Q: What does hybrid DFT (HSE06) give for Ba2CdAsBi (Cmc21)?
A: The length of lattice vector a is 4.782 angstrom, the unit cell dimension b is 17.75 angstrom, the cell parameter along the c axis is 8.554 angstrom, the D$_{calc}$ is 6.137 g/cm^3, the average distance from each atom to its closest neighbor is 3.037 angstrom and the smallest interatomic separation is 2.801 angstrom.

Q: What does DFT (r2SCAN) give for FeNi6Ga (P4/mmm)?
A: The length of lattice vector a is 3.533 angstrom and the cell parameter along the c axis is 7.035 angstrom.

Task: estimate the DFT (r2SCAN) result for substitutional I on the Te site (next to 1 Ag and 2 In) in In$_5$AgTe$_8$ (#111) (site fraction 1/16).
Answer: length of lattice vector a 6.358 angstrom, cell parameter along the c axis 12.70 angstrom, avg. dopant–NN distance (3 neighbors) 3.010 angstrom and relative change in volume per atom 1.827 %

Q: What does DFT (r2SCAN) give for substitutional Nb on the Hf site in HfZn$_2$O$_4$ (#55) (site fraction 1/4)?
A: The length of lattice vector a is 5.222 angstrom, the unit cell dimension b is 9.623 angstrom, the cell parameter along the c axis is 3.244 angstrom, the avg. dopant–NN distance (6 neighbors) is 2.093 angstrom and the relative change in volume per atom is -0.073 %.

Q: What does DFT (r2SCAN) give for substitutional In on the Zn site in ZnRh$_9$W$_2$ (#123) (site fraction 1/4)?
A: The length of lattice vector a is 3.835 angstrom, the cell parameter along the c axis is 11.50 angstrom, the avg. dopant–NN distance (12 neighbors) is 2.780 angstrom and the relative change in volume per atom is 0.856 %.

Task: estimate the DFT (r2SCAN) result for substitutional Sn on the Ge site in Ta$_2$Ge (#140) (12.5% Sn doping).
Answer: length of lattice vector a 6.221 angstrom, cell parameter along the c axis 5.293 angstrom, avg. dopant–NN distance (10 neighbors) 2.747 angstrom and relative change in volume per atom 2.036 %

Task: estimate the DFT (r2SCAN) result for Al$_4$Cu$_2$NiIr (#35).
Answer: length of lattice vector a 5.148 angstrom, unit cell dimension b 7.814 angstrom and cell parameter along the c axis 5.147 angstrom

Task: estimate the DFT (r2SCAN) result for substitutional Y on the Ca site in Al$_4$InPt$_3$Ca$_2$ (#115) (25% Y doping).
Answer: length of lattice vector a 4.249 angstrom, cell parameter along the c axis 10.78 angstrom, avg. dopant–NN distance (16 neighbors) 3.325 angstrom and relative change in volume per atom -0.460 %

Q: What does DFT (r2SCAN) give for substitutional Br on the S site (site 1 of 2) in Pb$_2$SSe (#47) (site fraction 1/6) (remark: doubtful: the k-mesh, or the interpolation on it, may be too coarse)?
A: The length of lattice vector a is 4.378 angstrom, the unit cell dimension b is 6.119 angstrom and the cell parameter along the c axis is 12.84 angstrom.

Q: What does DFT-PBEsol give for Ti substituting for Fe (next to 4 Fe and 4 Ga) in D03 Fe3Ga (Fm-3m) (1 in 24)?
A: The length of lattice vector a is 5.688 angstrom, the avg. dopant–NN distance (8 neighbors) is 2.528 angstrom and the relative change in volume per atom is 1.141 %.

Task: estimate the DFT (r2SCAN) result for SrPdSe2 (Cmcm).
Answer: length of lattice vector a 7.037 angstrom, unit cell dimension b 10.36 angstrom, cell parameter along the c axis 5.768 angstrom, D$_{calc}$ 5.561 g/cm^3, average distance from each atom to its closest neighbor 2.643 angstrom and avg. distance from Pd to its 4 NNs 2.492 angstrom

Task: estimate the DFT-PBEsol result for substitutional Te on the Bi site (site 2 of 2) in BiBaO$_3$ (#2) (site fraction 1/6).
Answer: length of lattice vector a 6.110 angstrom, unit cell dimension b 6.110 angstrom, cell parameter along the c axis 6.143 angstrom, avg. dopant–NN distance (6 neighbors) 1.965 angstrom and relative change in volume per atom -0.104 %

In experiments on As2Te3 (C2/m), a = 14.4 Å (300 K, on the paper's own axes).
Q: What does r2SCAN+D3(BJ) give for α-As$_2$Te$_3$?
A: The length of lattice vector a is 14.62 angstrom, the unit cell dimension b is 4.016 angstrom and the cell parameter along the c axis is 9.997 angstrom.

Task: estimate the DFT (r2SCAN) result for TaAg$_3$SSe$_3$ (#160).
Answer: length of lattice vector a 8.633 angstrom, cell parameter along the c axis 10.99 angstrom, D$_{calc}$ 5.432 g/cm^3, average distance from each atom to its closest neighbor 2.455 angstrom and avg. distance from Ag to its 4 NNs 2.609 angstrom

Q: What does hybrid DFT (HSE06) give for Al$_5$ScN$_6$ (#156)?
A: The length of lattice vector a is 3.163 angstrom and the cell parameter along the c axis is 15.24 angstrom.

Task: estimate the r2SCAN+D3(BJ) result for In$_8$Te$_2$Se$_3$S$_3$ (#6).
Answer: length of lattice vector a 6.975 angstrom, unit cell dimension b 4.045 angstrom and cell parameter along the c axis 17.17 angstrom

Q: What does DFT (r2SCAN) give for NbTa$_2$VC$_4$ (#160)?
A: The length of lattice vector a is 3.118 angstrom, the cell parameter along the c axis is 30.30 angstrom, the D$_{calc}$ is 10.81 g/cm^3, the average distance from each atom to its closest neighbor is 2.184 angstrom and the smallest interatomic separation is 2.131 angstrom.

Task: estimate the DFT (r2SCAN) result for Fe substituting for Ti in Sr3Ti2RhO9 (P-3m1) (1 in 6) (remark: doubtful: the run may have ended in a false, metastable or unconverged electronic or spin state).
Answer: length of lattice vector a 5.507 angstrom, cell parameter along the c axis 6.750 angstrom, avg. dopant–NN distance (6 neighbors) 1.866 angstrom and relative change in volume per atom -0.991 %

Task: estimate the DFT-PBEsol result for Mn substituting for Co (site 2 of 9) in Ir5Co9 (P3m1) (11.1% Mn).
Answer: length of lattice vector a 2.616 angstrom, cell parameter along the c axis 28.32 angstrom, avg. dopant–NN distance (12 neighbors) 2.566 angstrom and relative change in volume per atom -0.158 %

Q: What does DFT (r2SCAN) give for CaLa2HfO6 (P21/c)?
A: The length of lattice vector a is 5.785 angstrom, the unit cell dimension b is 6.002 angstrom and the cell parameter along the c axis is 10.13 angstrom.

Q: What does DFT (r2SCAN) give for Ag substituting for Cu in TiNi4Cu (F-43m) (1 in 4)?
A: The length of lattice vector a is 6.558 angstrom, the avg. dopant–NN distance (16 neighbors) is 2.778 angstrom and the relative change in volume per atom is 1.431 %.

Task: estimate the DFT (r2SCAN) result for substitutional Cu on the Pt site in NiPtCoMn (#47) (site fraction 1/8).
Answer: length of lattice vector a 3.647 angstrom, unit cell dimension b 3.724 angstrom, cell parameter along the c axis 3.757 angstrom, avg. dopant–NN distance (12 neighbors) 2.593 angstrom and relative change in volume per atom -0.986 %

Task: estimate the DFT (r2SCAN) result for substitutional Br on the Se site in Cu$_3$AsSe$_4$ (#215) (site fraction 1/16).
Answer: length of lattice vector a 5.578 angstrom, avg. dopant–NN distance (4 neighbors) 2.658 angstrom and relative change in volume per atom 1.073 %

Q: What does DFT (r2SCAN) give for AuRhSr$_2$C (#123)?
A: The length of lattice vector a is 5.476 angstrom, the cell parameter along the c axis is 3.841 angstrom, the D$_{calc}$ is 7.024 g/cm^3, the average distance from each atom to its closest neighbor is 2.532 angstrom and the avg. distance from C to its 2 NNs is 1.920 angstrom.